Computed values

Within r2SCAN+rVV10, a Ti atom (bonded to 4 Br, and to 4 Ir of the surface) of intact adsorbed TiBr4 on bare Ir(111) surface (surface concentration Γ = 0.98 nm⁻²) is found to have a length of the shortest titanium–bromine bond of 2.38 angstrom, a longest Ti–Br bond length of 2.60 angstrom, a shortest Ti–Ir bond length to the surface of 2.35 angstrom, a maximum Ti–Ir bond distance to the substrate of 3.33 angstrom and a height z (z = 0 at the top heavy atom of the adsorbate-free surface) of 2.3 angstrom.